Simulation summary

fluorinated wurtzite ZnO(10-10), with 11.9 F per nm², reaction Zn(acac)* + F* + Hacac(g) → Zn(acac)2* + HF(g) at a top Zn atom (originally bonded to 4 F and 1 O), 1.34 nm² cell by ωB97M-V//r2SCAN+rVV10 (remark: not checked against measurements; crowded by its periodic images; the surface is metastable, as it has a lower form) → reaction energy of the ligand's uptake -0.68 eV
α-AlF3(01-12) with one extra AlF3 formula unit, reaction Al* + F* + HNMe2(g) → Al(NMe2)* + HF(g) at the added Al atom (originally bonded to 5 F), A = 1.92 nm² per surface cell by r2SCAN+rVV10 (remark: not checked against measurements) → reaction energy of the ligand's uptake 0.37 eV